Computed values

At the RPBE level, LaLiCs2I6 (Fm-3m, cubic) shows a formation energy from the elements of -1.73 eV per atom. According to PBE+U, VInCo2O6 (Cmcm, orthorhombic) has a formation energy from the elements of -1.72 eV per atom.